HSE06-D3//r2SCAN+rVV10 predicts that ethylene glycol adsorbed on α-cristobalite SiO2(101) with 4.9 single silanols per nm² (coverage 0.61 per nm², intact) (remark: the same calculation in r2SCAN+rVV10 missed its lab check) has an adsorption energy (negative if bound) of -1.04 eV.